HSE06 run on Cu2In2SeSTe2 (space group C2) finished: hole effective mass mh* harmonically averaged over directions = 0.276 m_e
r2SCAN+D3(BJ) run on rhombohedral Bi3AsS6 (space group R3m, No. 160) finished: hole effective mass mh* harmonically averaged over directions = 8.320 m_e
SOGGA run on orthorhombic CdCaSrAsP (space group Cmc21, No. 36) finished: hole effective mass mh* harmonically averaged over directions = 0.209 m_e
rMS-RPBEl run on rhombohedral ZnSiN2 (space group R-3m, No. 166) finished: hole effective mass mh* harmonically averaged over directions = 0.657 m_e
PBEsol run on monoclinic GaCuSeS (space group Cc, No. 9) finished: hole effective mass mh* harmonically averaged over directions = 0.231 m_e, Hill shear modulus = 33.99 GPa, Young's modulus (Voigt–Reuss–Hill average) = 89.08 GPa, max. Γ phonon freq. (computed cell) = 335.3 cm^-1, energy of mixing ΔE_mix (reference states: CuGaSe2 and CuGaS2, both in space group I-42d) = 4.465 meV atom⁻¹, Hill-averaged Poisson ratio = 0.310
r2SCAN+D3(BJ) run on orthorhombic AuS2Cl (space group C2221, No. 20) (remark: doubtful) finished: hole effective mass mh* harmonically averaged over directions = 0.779 m_e
TASK run on trigonal Hg3Cd3S4Se2 (space group P3m1, No. 156) finished: hole effective mass mh* harmonically averaged over directions = 0.303 m_e
r2SCAN+rVV10 run on tetragonal LaMgNO (space group P4/mmm, No. 123) (remark: doubtful) finished: hole effective mass mh* harmonically averaged over directions = 0.654 m_e
LDA run on triclinic AlInAg2Te2Se2 (space group P1, No. 1) finished: hole effective mass mh* harmonically averaged over directions = 0.138 m_e
PBEsol run on Y3SeS2F3 (space group R32) finished: hole effective mass mh* harmonically averaged over directions = 0.512 m_e, Hill shear modulus = 50.10 GPa, Young's modulus (Voigt–Reuss–Hill average) = 129.9 GPa, max. Γ phonon freq. (computed cell) = 379.4 cm^-1, energy of mixing ΔE_mix (reference states: YSeF and YSF, both in space group P-6m2) = 6.721 meV atom⁻¹, Hill-averaged Poisson ratio = 0.297
PBEsol run on Ag3NbS3Se (space group R3m) finished: hole effective mass mh* harmonically averaged over directions = 0.676 m_e, Hill shear modulus = 14.20 GPa, Young's modulus (Voigt–Reuss–Hill average) = 36.62 GPa, elastic modulus C11 = 48.29 GPa, elastic modulus C12 = 18.00 GPa
PBEsol run on rhombohedral Al5P3Sb2 (space group R3m, No. 160) (remark: doubtful: the gap is so narrow that the bands may be inverted) finished: hole effective mass mh* harmonically averaged over directions = 0.251 m_e